Simulation summary

Rb4Na2BiSb (space group P-6m2) / r²SCAN+rVV10 / per-atom electron population of the occupied Sb(5s) states 1.8 / centroid of the occupied Sb 5s PDOS (E_VBM = 0) -7.45 eV / per-atom electron population of the occupied Sb(5p) states 4.7 / centroid of the occupied Sb 5p PDOS (E_VBM = 0) -0.56 eV